Q: What does r2SCAN+rVV10 give for TlMgAuSe2 (P2/c)?
A: The ΔH_f is -0.69 eV/atom.